Calculated properties

Calculations on Zn2SSe [I-42d] with MACE-MPA-0 (machine-learned potential) yield a minimum optical phonon frequency ω<sub>min</sub> at the Γ point (imaginary modes negative) of 74.83 cm^-1.

With MACE-MPA-0 (machine-learned potential), we obtain for Y<sub>2</sub>NiGa [No. 123] a minimum optical phonon frequency ω<sub>min</sub> at the Γ point (imaginary modes negative) of 83.69 cm^-1.

With r²SCAN, we obtain for Ga<sub>3</sub>AlSb<sub>4</sub> [No. 38] (+1.2% uniaxial strain along [001]) a minimum optical phonon frequency ω<sub>min</sub> at the Γ point (imaginary modes negative) of 45.51 cm^-1.

With HSE, we obtain for Zr<sub>2</sub>MoAu [No. 225] (+3% biaxial strain in the (001) plane) a minimum optical phonon frequency ω<sub>min</sub> at the Γ point (imaginary modes negative) of 114.4 cm^-1.

Calculations on Nb2S5 [C2/m] with MACE-MPA-0 (machine-learned potential) (remark: doubtful: it relaxed to a cell whose proportions differ from the given one's by over 8%) yield a minimum optical phonon frequency ω<sub>min</sub> at the Γ point (imaginary modes negative) of -77.44 cm^-1.

With r²SCAN, we obtain for In<sub>2</sub>AlN<sub>3</sub> [No. 164] (at 9 GPa) a minimum optical phonon frequency ω<sub>min</sub> at the Γ point (imaginary modes negative) of 124.8 cm^-1, a Tr(κ<sub>L</sub>)/3 at room temperature of 13.76 W/mK, a lattice thermal conductivity κ<sub>⊥</sub> (normal to c) at room temperature of 13.20 W/mK, a κ<sub>L</sub>,c(300 K) of 14.86 W/mK and an average lattice thermal conductivity of the isotopically pure crystal at room temperature of 13.77 W/mK.

With r²SCAN, we obtain for ScNiAs [No. 216] (on the lattice of ScPdAs) a minimum optical phonon frequency ω<sub>min</sub> at the Γ point (imaginary modes negative) of 145.2 cm^-1.

With r2SCAN+D3(BJ), we obtain for 1T-HfSe<sub>2</sub> [No. 164] (+1.5% shear strain between [1-100] and [0001]) a minimum optical phonon frequency ω<sub>min</sub> at the Γ point (imaginary modes negative) of 104.1 cm^-1.

With PET-OMat-S (machine-learned potential), we obtain for AgSn<sub>2</sub> [No. 225] a minimum optical phonon frequency ω<sub>min</sub> at the Γ point (imaginary modes negative) of 65.32 cm^-1.

With GGA-PBEsol, we obtain for KRb₃Pt₂H₄ [P4̄m2, #115] (-1.6% strain applied along the [100] axis) a minimum optical phonon frequency ω<sub>min</sub> at the Γ point (imaginary modes negative) of 30.34 cm^-1, an ε<sub>∞</sub> (isotropic average) of 3.490 and a static refractive index n(0) averaged over directions of 1.868.

Calculations on ZrNb2W3 [P4/mmm] with GGA-PBEsol yield a minimum optical phonon frequency ω<sub>min</sub> at the Γ point (imaginary modes negative) of 65.28 cm^-1.

Calculations on HP1-SiS<sub>2</sub> [No. 14] (+2.4% uniaxial strain along [010]) with HSE06+D3 yield a minimum optical phonon frequency ω<sub>min</sub> at the Γ point (imaginary modes negative) of 76.89 cm^-1.

With BEEF-vdW, we obtain for Cs<sub>2</sub>CaH<sub>2</sub>F<sub>2</sub> [No. 139] (at 1 GPa) a minimum optical phonon frequency ω<sub>min</sub> at the Γ point (imaginary modes negative) of 50.28 cm^-1.

With r²SCAN, we obtain for Mg<sub>2</sub>Hg<sub>2</sub>ZnS<sub>5</sub> [No. 160] (on the lattice of Cd2Hg2ZnS5) a minimum optical phonon frequency ω<sub>min</sub> at the Γ point (imaginary modes negative) of 22.61 cm^-1.

Calculations on Nb<sub>4</sub>TaMo<sub>3</sub> [No. 123] with GGA-PBEsol yield a minimum optical phonon frequency ω<sub>min</sub> at the Γ point (imaginary modes negative) of 51.26 cm^-1, an e-ph resistivity at room temperature (I ∥ ab) of 6.666 micro-ohm cm, a c-axis electron-phonon resistivity at room temperature of 9.399 micro-ohm cm, an electron-phonon coupling constant λ of 0.362 and an electronic MFP λ<sub>e</sub> (T = 300 K) of 9.876 nm.

Calculations on CsCl-type AuMg (+0.75% biaxial strain in the (001) plane) with MACE-MPA-0 (machine-learned potential) yield a minimum optical phonon frequency ω<sub>min</sub> at the Γ point (imaginary modes negative) of 180.9 cm^-1.